crystal & functional & remark & result \\
\hline
+0%-strained GaN heterostructure with nitride monolayers ordered Al–Ga–Al–Al–Al–Al, a top layer of NbN and indium in plane 2 of the channel & LDA & planes in order from the GaN & sheet density 6.38 10¹²/cm²; mean barrier height 1.42 eV; least buckling of a nitride plane 0.55 Å; depth of the electron gas 3.28 Å; subband splitting 0.844 eV \\
+0%-strained heterostructure on GaN with the barrier sequence (AlN)_13(GaN)_1, a top contact of HfN and In incorporated in channel plane 3 & DFT-PBEsol & planes in order from the GaN & sheet density 48.9 10¹²/cm²; mean barrier height 1.20 eV; least buckling of a nitride plane 0.55 Å; depth of the electron gas 5.38 Å; subband splitting 1.03 eV \\
TiN-gated GaN with a 10-monolayer nitride barrier (layer sequence 9×Al, 1×Ga) and In in channel monolayer 4 at strain ε = +0.3% & PBE & planes in order from the GaN & sheet density 22.4 10¹²/cm²; mean barrier height 1.76 eV; least buckling of a nitride plane 0.57 Å; depth of the electron gas 7.86 Å; subband splitting 0.974 eV \\
Hf on nitride planes Al·Al·Ga·Al·Al·Ga·Al·Al on GaN at −1% strain & PBE & planes in order from the GaN & sheet density 8.35 10¹²/cm²; mean barrier height 1.16 eV; least buckling of a nitride plane 0.60 Å; depth of the electron gas 14.3 Å; subband splitting 0.326 eV \\
NbC/AlN (11 ML)/GaN at +0% strain with In in plane 2 of the channel & PBE & planes in order from the GaN & sheet density 18.1 10¹²/cm²; mean barrier height 1.99 eV; least buckling of a nitride plane 0.58 Å; depth of the electron gas 3.85 Å; subband splitting 0.814 eV \\
TiC/AlN/GaN stack at −1% strain with a 10-ML-thick barrier and In in monolayer 2 of the channel & PBE & planes in order from the GaN & sheet density 7.14 10¹²/cm²; least buckling of a nitride plane 0.60 Å; depth of the electron gas 3.89 Å; subband splitting 0.876 eV \\